Computed values

initially bare 4H-SiC(11-20), after adsorbing 3.7 H per nm² (1.07 nm² cell) was studied in r²SCAN+rVV10 (remark: from a provisional projection), where its mean ICOHP in the starting surface of the carbon–silicon back bonds that remain intact, surface C subsequently bonded to 1 added H equals -8.53 eV and its final-state average ICOHP of the unbroken back bonds to Si of surface C atoms having 1 added H neighbours equals -7.19 eV.
Ti on Nb's site next to a vacancy of Nb in Nb (space group Im-3m) (in the lowest form on its migration path) was studied in RPBE (remark: a rival form or path lies close; the same calculation in PBEsol missed its lab check), where its lowest principal elastic dipole moment (positive sign: defect expands the lattice) equals -10.3 eV, its intermediate eigenvalue of the elastic dipole tensor (positive for lattice expansion) equals -7.9 eV and its highest principal component of the elastic dipole tensor, P$_{max}$ (positive for expansion of the host) equals -7.9 eV.